First-principles data

r2SCAN+rVV10//rev-vdW-DF2 run on the reaction SiH3CH3* → CH3* + SiH3* on Ni/Si-terminated NiSi(111) precovered with 1.9 (Cp) per nm², 1.54 nm² cell (remark: the same calculation in rev-vdW-DF2 missed its lab check on clean surfaces' barriers; only an estimate, as no saddle converged) finished: reverse activation energy relative to the separately adsorbed products = 2.18 eV, transition-state energy referenced to the vapor-phase reactant = 0.46 eV
rev-vdW-DF2 run on SiHCl₃* → SiHCl₂* + Cl* on Si-terminated Mo₃Si(110) with 8.9 Cl nm⁻² preadsorbed, surface cell area 1.35 nm² (remark: this method missed its lab check on clean surfaces' barriers; the layer rearranges into a higher form than its reference, and a lower one may exist; the saddle has no imaginary mode on a rigid slab; the surface itself rearranges; DFT didn't follow the whole path; the saddle is mainly another motion than the bond's breaking) finished: reverse activation energy relative to the separately adsorbed products = 1.20 eV
rev-vdW-DF2 run on reaction Si2H6* + F* → SiH3SiH2* + HF* on Si-terminated IrSi(011) (axes b < a < c) precovered with 5.1 F per nm², surface cell area 1.57 nm² (remark: this method missed its lab check on clean surfaces' barriers; a bond is so stretched that an adsorbate may be little more than its pieces; the barrier may be too high, as the path starts above the reactants' lowest state; the saddle has no imaginary mode on a rigid slab; DFT didn't follow the whole path) finished: reverse activation energy relative to the separately adsorbed products = 2.21 eV
optB88-vdW//rev-vdW-DF2 run on the reaction H2O2* → 2 OH* on Mo(110) precovered with 8.9 Cl per nm², 1.12 nm² cell (remark: the same calculation in rev-vdW-DF2 missed its lab check on clean surfaces' barriers; the layer rearranges into a higher form than its reference, and a lower one may exist; the barrier may be too high, as the path starts above the reactants' lowest state; the saddle is mainly another motion than the bond's breaking) finished: reverse activation energy relative to the separately adsorbed products = 5.59 eV
r2SCAN+rVV10//rev-vdW-DF2 run on the reaction NH3* → NH2* + H* on Ir(211) precovered with 14.6 F per nm², 1.09 nm² cell (remark: the same calculation in rev-vdW-DF2 missed its lab check on clean surfaces' barriers; the layer rearranges into a lower form than its reference; the layer rearranges into a higher form than its reference, and a lower one may exist; the layer has a lower arrangement that the search missed; the barrier may be too high, as the path starts above the reactants' lowest state; the surface itself rearranges) finished: reverse activation energy relative to the separately adsorbed products = 1.35 eV
RPBE//rev-vdW-DF2 run on reaction Al(CH3)3* → Al(CH3)2* + CH3* on Al-terminated RuAl(100) precovered with 1.9 tmm per nm², 1.07 nm² cell, tmm: trimethylenemethane finished: reverse activation energy relative to the separately adsorbed products = 0.90 eV
optB88-vdW//rev-vdW-DF2 run on the reaction Si3H8* → SiH3SiH2SiH2* + H* on Si-terminated NbSi2(10-12) precovered with 3.9 N(CH3)2 per nm², 1.53 nm² cell (remark: the same calculation in rev-vdW-DF2 missed its lab check on clean surfaces' barriers; the layer rearranges into a higher form than its reference, and a lower one may exist; an adsorbate has partly split; an adsorbed state may be short-lived; the surface itself rearranges) finished: reverse activation energy relative to the separately adsorbed products = 0.79 eV
optB88-vdW//rev-vdW-DF2 run on reaction Si2H6* → 2 SiH3* on Ni-terminated δ-Ni2Si(100) (axes b < a < c) precovered with 5.7 CO per nm², surface cell area 1.05 nm² (remark: the same calculation in rev-vdW-DF2 missed its lab check on clean surfaces' barriers; the layer rearranges into a higher form than its reference, and a lower one may exist) finished: reverse activation energy relative to the separately adsorbed products = 1.18 eV, transition-state energy referenced to the vapor-phase reactant = -1.08 eV, ΔETS relative to the clean surface (gas-phase reference for both) = 0.96 eV
RPBE//rev-vdW-DF2 run on the reaction SiH2I2* → SiH2I* + I* on Si-terminated CoSi2(111) precovered with 5.4 Co per nm², 1.12 nm² cell (remark: the saddle has no imaginary mode on a rigid slab; the barrier may be too low, as DFT didn't follow the whole path; an earlier saddle may be higher) finished: reverse activation energy relative to the separately adsorbed products = 1.46 eV, transition-state energy referenced to the vapor-phase reactant = -1.46 eV
rev-vdW-DF2 run on WOF* → WF* + O* on Si-terminated tetragonal WSi₂(112) with 9.6 O/nm² preadsorbed, surface cell area 1.24 nm² (remark: this method missed its lab check on clean surfaces' barriers; the surface itself rearranges; the layer rearranges into a lower form than its reference; an adsorbed state may be short-lived; the layer has a lower arrangement that the search missed; the barrier may be too high, as the path starts above the reactants' lowest state; the saddle has no imaginary mode on a rigid slab; the layer rearranges into a higher form than its reference, and a lower one may exist; the search may have missed a lower arrangement of the layer; may include a further rebuilding of the surface; the barrier may be too low, as DFT didn't follow the whole path) finished: reverse activation energy relative to the separately adsorbed products = 2.05 eV
optB88-vdW//rev-vdW-DF2 run on decomposition of SiH₂Cl₂* to SiH₂Cl* + Cl* on Ru/Si-terminated RuSi(110) in the CsCl structure type, preloaded with 14.4 Si/nm², surface cell area 0.97 nm² (remark: the same calculation in rev-vdW-DF2 missed its lab check on clean surfaces' barriers; the surface itself rearranges) finished: reverse activation energy relative to the separately adsorbed products = 1.58 eV
RPBE//rev-vdW-DF2 run on SiCl₄* → SiCl₃* + Cl* on Si-terminated NiSi₂(111) with 5.2 Cl nm⁻² preadsorbed, surface cell area 1.15 nm² finished: reverse activation energy relative to the separately adsorbed products = 1.37 eV, transition-state energy referenced to the vapor-phase reactant = 1.94 eV
rev-vdW-DF2 run on Si₃H₈* → SiH₃SiHSiH₃* + H* step on Co/Si-terminated CoSi(100) carrying 0.6 preadsorbed 1,4-diisopropyl-1,4-diazabutadiene (iPr-dad) ligands per nm², 1.56 nm² cell, iPr-dad: 1,4-diisopropyl-1,4-diazabutadiene (remark: this method missed its lab check on clean surfaces' barriers) finished: reverse activation energy relative to the separately adsorbed products = 0.94 eV, transition-state energy referenced to the vapor-phase reactant = -3.22 eV
RPBE//rev-vdW-DF2 run on the reaction Si3H8* → SiH3SiH2SiH2* + H* on Si-terminated C54-TiSi2(111) precovered with 1.7 C6H6 per nm², 1.82 nm² cell (remark: an adsorbed state may be short-lived; the saddle is mainly another motion than the bond's breaking) finished: reverse activation energy relative to the separately adsorbed products = 0.38 eV
optB88-vdW//rev-vdW-DF2 run on decomposition of surface-bound CH₃OH to surface-bound CH₂OH and H on Ru(101̄5) with 5.9 coadsorbed C₂H₅ per nm², surface cell area 1.35 nm² (remark: the same calculation in rev-vdW-DF2 missed its lab check on clean surfaces' barriers; the layer rearranges into a higher form than its reference, and a lower one may exist; the layer rearranges into a lower form than its reference; the layer has a lower arrangement that the search missed; the barrier may be too high, as the path starts above the reactants' lowest state; the search may have missed a lower arrangement of the layer) finished: reverse activation energy relative to the separately adsorbed products = 1.04 eV
rev-vdW-DF2 run on O₃* → O₂* + O* on Rh(211) at an hfac precoverage of 1.7 nm⁻², 1.78 nm² cell, hfac: hexafluoroacetylacetonate (remark: this method missed its lab check on clean surfaces' barriers; the layer has a lower arrangement that the search missed; the search may have missed a lower arrangement of the layer) finished: reverse activation energy relative to the separately adsorbed products = 2.64 eV, transition-state energy referenced to the vapor-phase reactant = -3.01 eV